First-principles data

The band of the antisymmetric W-F stretch of F bonded to W (mixed with the motion of the slab's own bonds; the higher in wavenumber of 2 such; 2 modes per cell) at the reacting site after the step O-SiMe3* + WF6 → O-WF5* + SiMe3F (earlier: SiMe3(NMe2) binds at O-H and loses NMe2 as HNMe2) on low-cristobalite SiO2(101) (single-silanol coverage: 4.9 nm⁻²) (1.6 nm² per periodic cell) was studied in GGA-PBEsol (remark: such values missed their lab check in r2SCAN+rVV10; the product may have lower forms; less sure, as it couples to atoms that were held), where its harmonic freq. (intensity-weighted avg.) equals 672 cm^-1.
A La–H defect pair (La_Zr–H_i) in zircon (ZrSiO4) (charge 0, C1 symmetry, local vibrational mode: the 2nd highest of 4, a bend or wag of H across its bond to O) was studied in HSE06 at r²SCAN's lattice, where its harmonic wavenumber for a supercell of 96 lattice sites with single-k-point sampling equals 1268 cm^-1.